Calculated properties

Task: estimate the PBE0-D3(BJ)/SMD//B3LYP-D4 result for the aqueous cleavage of the Ge-O bond of Ge(OH)3-OGe(OH)3 (a cluster model of GeO2) by HF2⁻ (no further explicit waters, etchant at 1 mol/L, associative path) (remark: this method missed its lab check; the change with temperature is unreliable; the vibrations don't confirm a saddle; with so few waters the barrier may be far off).
Answer: common logarithm of the transition-state theory (TST) rate per bond per second in 1 molar etchant at 80 °C 7.6

Q: What does r2SCAN ΔSCF give for an N atom (bonded to 1 N at 1.41 Å and 4 Ti at 2.02 to 2.26 Å; 2.7 Å from the defect's centre; in the electrode's outer plane) at interstitial O (2.3 Å into the electrode from the electrode's outer plane) in a stack of TiN(001)/amorphous ZrO2/TiN(001) with an excess of 5.2 O atoms nm⁻² (remark: atoms' shifts narrowly missed their lab check; one small model of the interface; includes a wider rearrangement of the stack; atoms move off their sites)?
A: The N 1s CEBE (zero at EF, scale calibrated to one measured line) is 397.96 eV and the N 1s XPS peak shift on the binding-energy scale, measured from the mean position inside the defect-free electrode is 0.68 eV.

Q: What does RPBE//rev-vdW-DF2 give for the reaction Si2Cl6* → 2 SiCl3* on Ni/Si-terminated NiSi(111) precovered with 1.9 dmap per nm² (1.54 nm² cell, dmap: 1-dimethylamino-2-propoxide) (remark: the layer has a lower arrangement that the search missed; only an estimate, as no saddle converged; the clean surface's cell may differ in width; the clean surface's value is doubtful)?
A: The transition-state destabilisation relative to the clean surface, both energies referenced to the gas (positive = less stable) is 1.32 eV.

Q: What does r2SCAN with semicore states give for an O atom (bonded to 2 Ga and 1 Zn at 1.83 to 1.93 Å) in amorphous multicomponent oxide with In, Ga and Zn cations in a mole ratio of 1:3:2 (pristine, quenched model 6) (remark: such values missed their lab check; a learned potential made the glass)?
A: The nuclear quadrupole coupling constant C_Q of ¹⁷O is 5.37 MHz.

Q: What does r2SCAN give for InP (F-43m) with N on 3.12% of the P sites (6.1×10²⁰ cm⁻³) (periodic array of neutral dopants, at the undoped r2SCAN+rVV10 lattice, no spin-orbit coupling) (remark: not checked against measurements)?
A: The conduction-band velocity normalised to the undoped value, after correction for supercell folding, at the energy to which one electron per dopant would fill the band is 0.96, the Bloch character of the unfolded conduction band at the filling level for one electron per dopant atom is 91 %, the N-projected weight of the conduction band at the EF expected for one electron per dopant is 1.6 % and the replaced-atom character of the undoped conduction band at the energy corresponding to a filling of one electron per dopant is 1.1 %.

Task: estimate the r2SCAN result for an In atom (bonded to 5 O; 2.66 Å from the defect) at interstitial H (charge -1; as a hydroxyl; nearest metals In at 2.3 Å, In at 2.6 Å, In at 2.7 Å, In at 2.9 Å and In at 3.0 Å) in non-crystalline In2O3 (remark: not checked against measurements; a learned potential made the glass; metals trap two of the electrons, and in HSE06 such forms are almost never as stable as charge +1; includes a lasting rearrangement of the glass; without the cell's charged background, about 0.2 eV higher per unit of positive charge; with the core hole its sign may differ).
Answer: initial-state chemical shift of the In 1s binding energy from its mean in the defect-free film 0.46 eV and initial-state indium 1s core-electron binding energy minus that of the same atom without the defect 0.11 eV

Q: What does rev-vdW-DF2 give for CH2C(CH)NH adsorbate on Al/Cu-terminated θ-phase CuAl2(101) (remark: a pose that displaces a surface atom is lower)?
A: The intramolecular N–H bond length of the adsorbed species is 1.02 Å.

Task: estimate the r2SCAN result for Al-site Mo (Mo_Al) in wurtzite aluminium nitride [P63mc] (spin magnetic moments of 2 and 1 μB in charge states +1 and 0, respectively) (remark: the spin is unsure; from an extrapolated curve; such barriers missed their lab check, and real ones can be far lower).
Answer: height of the crossing point above the initial-state minimum in the configuration coordinate diagram, electron capture at q = +1 0.30 eV

Q: What does HSE06 give for the H-Sr pair (H_i–Sr_La) in hexagonal lanthanum sesquioxide [P-3m1] (charge -1, spin 1/2, about Cs symmetry, nucleus: Sr with 7 O at 2.44 to 2.87 Å and 1 H at 2.71 Å, part of the defect, 2.71 Å from the atom with the most spin) (remark: this charge is never the stable one; the isotropic part lacks core polarization)?
A: The strontium-87 Fermi-contact hyperfine coupling is 3.42 MHz and the ⁸⁷Sr anisotropic hyperfine coupling b (A∥ = a + 2b) is -0.10 MHz.

Task: estimate the HSE06 result for Al-site Mn (Mn_Al) in sapphire (aluminum(III) oxide) (charge -1, spin 5/2, about C3 symmetry, nucleus: Al with 6 O at 1.81 to 1.98 Å, 3.63 Å from the atom with the most spin, mean of 3 alike).
Answer: quadrupole coupling constant CQ(²⁷Al) -4.16 MHz, EFG asymmetry (Vxx − Vyy)/Vzz 0.63, spin density integrated over the atom's Voronoi cell 0.002 electrons, atomic s spin population ρs (PAW sphere) 0.001 electrons, site-projected net spin of p character (PAW sphere) 0.001 electrons and integrated d spin density inside the atomic PAW sphere 0.001 electrons

Task: estimate the LDA result for rock-salt SrO with 1 Be for Sr in 16 formula units (stress-free, space group R3m, pseudocubic axes a ≤ b ≤ c) (remark: not checked against measurements).
Answer: lattice parameter along the a axis 5.042 Å, b-axis lattice constant 5.042 Å, c lattice parameter 5.042 Å, unit-cell volume per formula unit (V/Z) 32.04 Å^3 and largest deviation of α, β or γ from 90° 0.8 degrees

Task: estimate the r2SCAN result for P-site Sn (Sn_P) in Ga3AlP4 [P-43m] (ordered alloy).
Answer: QTAIM charge of the Sn atom with the defect in the +1 charge state -0.24 e, QTAIM charge of the Sn atom with the defect in the 0 charge state -0.36 e and QTAIM charge of the Sn atom with the defect in the -1 charge state -0.65 e

Q: What does PBEsol on HSE06 geometries give for Cd on Ga's site next to Fe on Ga's site in wurtzite GaN [P63mc] (charge -1, spin 5/2, about Cs symmetry, nucleus: Ga with 4 N at 1.94 to 1.95 Å, 3.17 Å from the atom with the most spin, mean of 2 alike, the lower in isotropic coupling's size of 2 such) (remark: the isotropic part lacks core polarization)?
A: The A_iso(⁶⁹Ga) is 9.50 MHz and the anisotropic part (A∥ − a_iso)/2 of the ⁶⁹Ga hyperfine interaction is 1.03 MHz.

Task: estimate the result of a mean-field microkinetic model on RPBE//rev-vdW-DF2 (worse than guessing on published processes) for Hf(N(CH3)2)4/SiHCl3/H2 thermal ALD of HfSi on the Si-terminated HfSi(210) surface (axes b < c < a) (doses: 10 Pa for 2 s then 100 Pa for 10 s then 100 Pa for 10 s, with 5 s purges) (remark: this model missed its lab check; growth from the precursor alone may be false; the model has no sink for the precursor's carbon, so any that stays limits growth; some by-products' volatility is assumed; saturation is unsure, as dense layers rebuild the surface; no growth of HfSi; that may be false, as this functional puts deposition too far uphill; the amount may depend on the film's assumed reach).
Answer: net Hf gain per ALD cycle at a substrate temperature of 300 °C 0.00 atoms/nm² and net Si gain per ALD cycle at a substrate temperature of 300 °C 0.00 atoms/nm²

Q: What does G0W0@ωB97X-D3(BJ)//ωB97X-D3(BJ) give for gaseous AlH3(py) (name: trihydrido(pyridine)aluminium) (remark: not checked against measurements)?
A: The EB of occupied level 2 (numbered from the HOMO, degenerate levels grouped) is 10.0 eV, the EB of occupied level 3 (numbered from the HOMO, degenerate levels grouped) is 10.8 eV, the EB of occupied level 4 (numbered from the HOMO, degenerate levels grouped) is 11.7 eV, the EB of occupied level 5 (numbered from the HOMO, degenerate levels grouped) is 11.8 eV, the EB of occupied level 6 (numbered from the HOMO, degenerate levels grouped) is 13.6 eV and the EB of occupied level 7 (numbered from the HOMO, degenerate levels grouped) is 14.1 eV.

Task: estimate the PBE0-D3(BJ)//ωB97X-D3(BJ) result for gas-phase ligand exchange between WH3Br2 and SiH4 to form WH4Br and SiH3Br (remark: not checked against measurements; strong spin-orbit coupling is left out).
Answer: enthalpy of reaction at 298 K 74.9 kJ/mol

Q: What does LAK on r2SCAN geometries give for an O atom (bonded to 3 Ga; 3.33 Å from the defect) at an O vacancy (charge +2; the missing O was bonded to 3 Ga; nearest metals Ga at 1.9 Å, Ga at 1.9 Å, Ga at 2.0 Å, Ga at 3.5 Å and Ga at 3.6 Å) in amorphous In-Ga oxide (In:Ga = 1:5) (remark: such values missed their lab check; a learned potential made the glass)?
A: The nuclear quadrupole coupling constant C_Q of ¹⁷O is 4.81 MHz.

Task: estimate the r2SCAN result for C on Si's site next to interstitial N in diamond cubic Si [Fd-3m] (net spin 1 μB at charge 0 and 0 μB at charge -1) (remark: such energies were too low in their lab check).
Answer: Franck-Condon photoionization energy for electron release from charge -1 0.20 eV and Eem for hole capture at q = -1 (vertical, if radiative) 0.57 eV

Task: estimate the r2SCAN+rVV10 result for the band of the twist of NH2 bonded to two Mo (mixed with the wag of NH2 bonded to two Mo; the higher in wavenumber of 2 such; one mode per cell) at the reacting site after the step N2H4 → NH2* + NH2* (N2H4 dissociates at its N-N bond) on bare molybdenum (110) substrate (1.1 nm² surface cell) (remark: not checked against measurements; the product may have lower forms).
Answer: IR band intensity per simulation cell (electric field along the surface normal) 0.0 km/mol

Task: estimate the ωB97M-V/SMD//B3LYP-D4 result for TS1 for Si-N hydrolysis of SiF3-N(CH3)SiH3 (SiCN cluster model) in water (3 further explicit waters, in pure water, associative path; at this point: Si-O forms).
Answer: Wiberg index of the scissile Si–N bond to the leaving group 0.81, IAO partial charge of the central Si 2.01 e, q_IAO(leaving N) -1.04 e and Si-O Wiberg bond order (forming bond) 0.20

Q: What does DD-RSH-CAM give for Mg-site Al (Al_Mg) in Mg3CdTe4 [P-43m] (ordered alloy)?
A: The dNN(Al–Te) at q = +1 is 2.64 Å, the displacement of Al from the lattice site in charge state +1 is 0.01 Å, the dNN(Al–Te) at q = -1 is 2.79 Å and the displacement of Al from the lattice site in charge state -1 is 1.86 Å.

Q: What does r2SCAN give for Ti-site Os (Os_Ti) in rutile titanium(IV) oxide (spin magnetic moments of 3 and 2 μB in charge states +1 and 0, respectively) (remark: depends on the cell's size; such values missed their lab check)?
A: The ΔE_rel at q = +1, initial geometry q = 0 is 0.83 eV, the mean number of phonons emitted (Huang–Rhys factor) on relaxing in charge state +1 from the charge 0 geometry is 19, the effective vibrational energy ħΩ of the charge +1 state along the +1/0 configuration coordinate is 36 meV and the effective vibrational energy ħΩ of the charge 0 state along the +1/0 configuration coordinate is 33 meV.

Q: What does HSE06-D3(BJ) on r2SCAN+rVV10 geometries give for one HF molecule on free-standing graphene with a 16-atom hole (four rings, fused as in pyrene) whose 10 rim atoms are replaced by O (remark: r2SCAN+rVV10 missed its lab check on the few such cases measured)?
A: The physisorption energy E_phys (negative if exothermic) is -0.189 eV.

Task: estimate the LC-ωPBE-D3(BJ)/SMD//B3LYP-D4 result for Ge-N cleavage by F⁻(aq) in GeF3-NH2 (oxidized Ge nitride surface, cluster model) (1 M etchant, 3 more waters treated explicitly, associative channel) (remark: this method missed its lab check).
Answer: free energy of the fourth transition state (forming the Ge–F bond) with respect to the isolated reactants at 25 °C -26.0 kJ/mol, ΔG_IM4 relative to the sum of the isolated reactants (adduct, T = 25 °C) -98.4 kJ/mol, Gibbs free energy of the fifth transition state (Ge–N bond cleavage) relative to the separated reactants at 25 °C -23.0 kJ/mol and G_rel of the product complex (25 °C, reference: infinitely separated reactants) -85.4 kJ/mol